When the gas-phase dissociative electron attachment e⁻ + SrCp2 → SrCp + Cp⁻ is calculated with ωB97M-V//ωB97X-D3(BJ) (remark: not checked against measurements), the reaction threshold energy from thermochemistry at 0 K is 2.12 eV. When the Cl⁺ + Te + 2e⁻ channel in the electron ionization of gas-phase TeCl is calculated with PBE0-D3(BJ)//ωB97X-D3(BJ) (remark: not checked against measurements), the reaction threshold energy from thermochemistry at 0 K is 15.70 eV.